Simulation summary

Formula  Space group  System  Functional  Spin density integrated over the atom's Voronoi cell [electrons]
4H-SiC  P63mc  S on Si's site, 4H polytype, charge -1, spin 1/2, on the quasi-cubic site of Si, about Cs symmetry, nucleus: Si with 4 C at 1.88 to 1.89 Å, 3.47 Å from the atom with the most spin, mean of 2 alike  r²SCAN on HSE06 geometries  0.002